Simulation summary

PBE run on NiPdPtFe (space group Pmmm) finished: longest distance from Ni to its first shell of neighbours = 2.726 Å
PBEsol run on VTa4TiC4 (space group C2/m) finished: shortest distance from Ti to its first shell of neighbours = 2.164 Å, longest distance from Ti to its first shell of neighbours = 2.167 Å